Simulation summary

Cu4ZnCdGe2Se8 (space group Amm2); DFT-HSE06 (remark: doubtful: it includes the strain energy of another functional's geometry); energy of mixing from Cu2ZnGeSe4 and Cu2CdGeSe4 in the Fmm2 structure: 3.921 meV/atom